First-principles data

r2SCAN+rVV10 gives the reaction Al* + 3 F* + N2H4(g) → AlF3(N2H4)(g) at the added Al atom (originally bonded to 5 F) on α-AlF3(01-12) with one added AlF3 unit (1.92 nm² cell) (remark: not checked against measurements) an overall reaction energy per atom removed of 1.59 eV. harmonic transition-state theory on rev-vdW-DF2 predicts that the elementary step RuO2* → RuO* + O* at the Al/Ru-terminated (110) surface of RuAl (remark: this method missed its lab check on barriers) has a lg(k_fwd/s⁻¹) at 200 °C of 9.8, a lg(k_fwd/s⁻¹) at 300 °C of 10.4, a lg(k_fwd/s⁻¹) at 400 °C of 10.8, a common logarithm of the rate constant of the back reaction in s⁻¹ per site, at 300 °C and unit coverages of 7.6 and a log10 of the reaction probability per incident gas molecule at 300 °C of 0.0. r2SCAN on HSE06 geometries gives Sr on Hf's site next to Y on Hf's site in HfO2 (Pca21) (charge 0, spin 1/2, about C1 symmetry, nucleus: Sr with 8 O at 2.33 to 2.86 Å, part of the defect, 2.47 Å from the atom with the most spin) (remark: a lower, rearranged state exists; the electron may be partly the host's own) a ⁸⁷Sr quadrupolar coupling constant CQ of -87.9 MHz and an integrated spin magnetization in the atom's Voronoi volume of 0.000 electrons. HSE gives a substitutional C impurity at the B site neighboring a substitutional C impurity at the B site in BN (F-43m) (+1 charge state, S = 1/2, symmetry close to Cs) a N↑ − N↓ summed over all B atoms of 0.15 electrons, a N↑ − N↓ summed over all C atoms of 0.61 electrons and a N↑ − N↓ summed over all N atoms of 0.23 electrons. ωB97X-D3(BJ) gives the product complex of the gas-phase protolysis Ta((CH3)3CN)(N(CH3)2)3 + HI → Ta((CH3)3CN)(N(CH3)2)2I + HN(CH3)2 (singlet spin state) a H-N internuclear distance for the bond formed in going from reactants to products of 1.02 Å and a H-N Mayer bond order (bond formed by the reaction) of 0.94. PBEsol on r2SCAN+rVV10 geometries predicts that a freestanding AlN thin film with (10-10) orientation and 6 cation layers derived from the wurtzite structure (P63mc) (3x2 cell, bare film, La-doped at 1 Al sites, cell area 92 Å², dopants in the 2nd cation layer) (remark: not checked against measurements) has a solution energy (taking up rock-salt LaN and giving off wurtzite AlN) of 1.972 eV per La and a change in vacuum-level discontinuity on dopant incorporation (surface near the dopants minus remote surface) of -0.62 eV. ωB97M-V//r2SCAN+rVV10 with a CCSD(T) cluster correction gives the etch step (*O)SiF3 + HF(g) + HF(g) → *OH + HF(g) + SiF4(g) (HF breaking the last Si-O back bond, with a second HF as the proton's relay; once the site has reacted with 2 HF) on α-cristobalite SiO2(101) with a single-silanol density of 4.9 × 10^14 cm⁻² (1.63 nm² supercell) (remark: r2SCAN+rVV10 missed its lab check on barriers; a higher saddle may lie on the way; the saddle covers only a later part of the step) an E(TS) − E(adsorbed state) of 1.59 eV and a relative energy of the transition state, with the separated reactants as zero of 0.46 eV. r²SCAN gives an O atom (bonded to 1 Ga and 2 Zn; 3.78 Å from the defect) at interstitial H (charge -1; as H on metal; nearest metals Zn at 1.6 Å, Zn at 1.7 Å, Zn at 2.7 Å, Zn at 2.9 Å and Zn at 3.0 Å) in amorphous Ga-Zn oxide (Ga:Zn = 1:5) (remark: not checked against measurements; a learned potential made the glass; usually not the lowest form at this charge; includes a lasting rearrangement of the glass; without the cell's charged background, about 0.2 eV higher per unit of positive charge; with the core hole its sign may differ) an initial-state contribution to the O 1s binding energy shift from the average over O atoms in the defect-free film of -0.03 eV and an initial-state contribution to the O 1s binding energy shift, referenced to the same atom with no defect present of 0.11 eV. r²SCAN gives an O atom (bonded to 2 Ga and 1 Zn; 3.61 Å from the defect) at an O vacancy with one H 2.4 Å away (charge -1; as H on metal; the missing O was bonded to 1 Ga and 2 Zn; the metals nearest to the vacant site are Ga at 1.4 Å, Zn at 1.6 Å, Zn at 1.7 Å, Ga at 3.3 Å and Ga at 3.4 Å) in amorphous Ga-Zn-O with Ga:Zn = 1:1 (remark: not checked against measurements; a learned potential made the glass; metals trap two of the electrons; without the cell's charged background, about 0.2 eV higher per unit of positive charge; with the core hole its sign may differ) an initial-state contribution to the O 1s binding energy shift from the average over O atoms in the defect-free film of 0.09 eV and an initial-state contribution to the O 1s binding energy shift, referenced to the same atom with no defect present of 0.01 eV. r2SCAN+rVV10 predicts that a top Al atom (originally bonded to 3 F and 3 O) carrying 1 DME (DME = 1,2-dimethoxyethane) on fluorinated α-Al2O3(0001) with 10.2×10¹⁴ F/cm² (reconstructed surface, 1.37 nm² cell) (remark: a state may be metastable; the surface has many rebuilt forms, and lower ones may exist) has a net Bader charge on the Al atom of 2.61 e, a total Bader charge of the ligands of 0.05 e, an outward displacement of the Al atom of 0.04 Å, a shortest Al-surface bond distance, d_min of 1.77 Å and a CN of Al to the surface (remaining bonds, excluding ligands) of 5. r2SCAN+rVV10 gives an unsupported 8-cation-layer Hf0.5Zr0.5O2 (110) slab cleaved from the monoclinic P21/c phase (Hf and Zr alternating plane by plane, 1 surface O swapped for 2 Cl apiece on each side of a cell of area 38 Å²) (remark: not checked against measurements) a mean Bader charge of the cations in cation layer 1 from the higher-vacuum-level face of 2.59 e, a mean Bader charge of the cations in cation layer 2 from the higher-vacuum-level face of 2.65 e, a mean Bader charge of the cations in cation layer 3 from the higher-vacuum-level face of 2.66 e, a mean Bader charge of the cations in cation layer 4 from the higher-vacuum-level face of 2.66 e, a mean Bader charge of the cations in cation layer 5 from the higher-vacuum-level face of 2.66 e and a mean Bader charge of the cations in cation layer 6 from the higher-vacuum-level face of 2.66 e. r2SCAN+rVV10 predicts that a Si atom (bonded to H and Cl, and to 3 Mo of the surface) of intact adsorbed SiH3Cl on clean (110) surface of molybdenum (at a coverage of 0.89/nm²) (remark: at best metastable, as a reacted form is lower) has a d(Si–H) of 1.69 Å, a d(Si–Cl) of 2.06 Å, a minimum Si–Mo bond distance to the substrate of 2.49 Å, a maximum bond length r_max(Si–Mo_surf) of 2.60 Å and a vertical offset Δz from the highest non-H atom of the pre-adsorption surface of 1.9 Å.